Calculated properties

formula  symmetry  theory  remark  result
NbNO<sub>2</sub>F<sub>6</sub>  C2/m  SevenNet-l3i5+D3(BJ) (machine-learned potential)  doubtful: it relaxed to a cell whose proportions differ from the given one's by over 8%  shear modulus (Hill average) 4.99 GPa; Young's modulus (Hill average) 12.30 GPa; Poisson's ratio (Hill average) 0.231
TaMoSi<sub>3</sub>C<sub>5</sub>  P3m1  PET-OMat-S (machine-learned potential)  -  shear modulus (Hill average) 69.53 GPa; Young's modulus (Hill average) 186.7 GPa; elastic constant C11 336.8 GPa; elastic constant C12 96.11 GPa; elastic constant C13 127.5 GPa; elastic constant C33 415.4 GPa
AgCd2InS4  I-42m  PET-MAD-S 1.6+D3(BJ) (machine-learned potential)  -  shear modulus (Hill average) 12.11 GPa; Young's modulus (Hill average) 34.02 GPa; elastic constant C11 68.43 GPa; elastic constant C12 55.89 GPa; elastic constant C13 55.33 GPa; elastic constant C33 66.16 GPa
SrIr<sub>3</sub>Ga<sub>2</sub>  P6/mmm  PET-OMAD-S (machine-learned potential)  -  shear modulus (Hill average) 77.74 GPa; Young's modulus (Hill average) 201.3 GPa; elastic constant C11 248.1 GPa; elastic constant C12 92.92 GPa; elastic constant C13 128.3 GPa; elastic constant C33 294.3 GPa
Pt<sub>7</sub>Co  Fm-3m  HISS  doubtful  shear modulus (Hill average) 107.7 GPa; Young's modulus (Hill average) 284.4 GPa; elastic constant C11 375.6 GPa; elastic constant C12 207.4 GPa; elastic constant C44 127.1 GPa; Poisson's ratio (Hill average) 0.320
ZnIn<sub>2</sub>GeAs<sub>4</sub>  I-42m  DFT-PBEsol  -  shear modulus (Hill average) 30.70 GPa; Young's modulus (Hill average) 78.82 GPa; elastic constant C11 87.69 GPa; elastic constant C12 46.08 GPa; elastic constant C13 47.53 GPa; elastic constant C33 89.05 GPa
MnCu<sub>3</sub>Al<sub>2</sub>  P4/mmm  MACE-MPA-0 (machine-learned potential)  not the ground state  shear modulus (Hill average) 33.24 GPa; Young's modulus (Hill average) 91.67 GPa; elastic constant C11 131.0 GPa; elastic constant C12 124.2 GPa; elastic constant C13 119.1 GPa; elastic constant C33 152.5 GPa
Y<sub>3</sub>Co<sub>2</sub>Sn<sub>4</sub>  P-6  PET-OMat-S (machine-learned potential)  -  shear modulus (Hill average) 43.38 GPa; Young's modulus (Hill average) 110.6 GPa; elastic constant C11 135.2 GPa; elastic constant C12 52.55 GPa; elastic constant C13 59.53 GPa; elastic constant C33 123.1 GPa
ordered SnSe<sub>0.6</sub>Te<sub>0.4</sub>  R-3m  MACE-MPA-0 (machine-learned potential)  -  shear modulus (Hill average) 20.43 GPa; Young's modulus (Hill average) 52.86 GPa; elastic constant C11 69.92 GPa; elastic constant C12 25.31 GPa; elastic constant C13 34.94 GPa; elastic constant C33 54.91 GPa
trigonal lithium hexafluorozirconate  -  DFT-r2SCAN  -  shear modulus (Hill average) 41.41 GPa; Young's modulus (Hill average) 102.7 GPa; elastic constant C11 108.6 GPa; elastic constant C12 33.16 GPa; elastic constant C13 47.21 GPa
Ir<sub>7</sub>RhNi<sub>2</sub>  P3m1  PET-OMat-S (machine-learned potential)  -  shear modulus (Hill average) 109.9 GPa; Young's modulus (Hill average) 293.1 GPa; elastic constant C11 498.6 GPa; elastic constant C12 197.3 GPa; elastic constant C13 195.7 GPa; elastic constant C33 470.5 GPa
ordered Sn<sub>0.5</sub>Ge<sub>0.5</sub>Te  P4/mmm  rVV10  -  shear modulus (Hill average) 30.65 GPa; Young's modulus (Hill average) 74.37 GPa; elastic constant C11 82.46 GPa; elastic constant C12 44.19 GPa; elastic constant C13 3.55 GPa; elastic constant C33 121.5 GPa
Au<sub>4</sub>Ag<sub>4</sub>Ge  I4/mmm  MACE-MPA-0 (machine-learned potential)  -  shear modulus (Hill average) 17.97 GPa; Young's modulus (Hill average) 50.69 GPa; elastic constant C11 116.7 GPa; elastic constant C12 75.62 GPa; elastic constant C13 90.46 GPa; elastic constant C33 107.0 GPa
Y3AlO6  R3  DFT-PBEsol  -  shear modulus (Hill average) 70.69 GPa; Young's modulus (Hill average) 183.8 GPa; elastic constant C11 295.9 GPa; elastic constant C12 148.0 GPa; elastic constant C13 95.64 GPa
CoNi<sub>3</sub>S<sub>4</sub>  P-43m  PET-OMat-S (machine-learned potential)  -  shear modulus (Hill average) 18.42 GPa; Young's modulus (Hill average) 48.20 GPa; elastic constant C11 78.95 GPa; elastic constant C12 23.51 GPa; elastic constant C44 13.93 GPa; Poisson's ratio (Hill average) 0.309
MgMo<sub>5</sub>Te<sub>8</sub>  F-43m  DFT-r2SCAN  -  shear modulus (Hill average) 24.03 GPa; Young's modulus (Hill average) 65.80 GPa; elastic constant C11 112.9 GPa; elastic constant C12 69.28 GPa; elastic constant C44 25.65 GPa